Simulation summary

C15 LaNi2, r2SCAN-relaxed structure by HSE06 + Boltzmann transport with a constant mean free path (remark: not checked against measurements) → relative resistivity change in a transverse magnetic field (orbital effect, averaged over three axes, B times mean free path of 100 T nm) 0.49 %, relative resistivity change in a transverse magnetic field (orbital effect, averaged over three axes, B times mean free path of 1000 T nm) 34 %, orbital magnetoresistance with field parallel to current (average of three axes, B times mean free path = 100 T nm) 0.099 %, orbital magnetoresistance with field parallel to current (average of three axes, B times mean free path = 1000 T nm) 3.0 %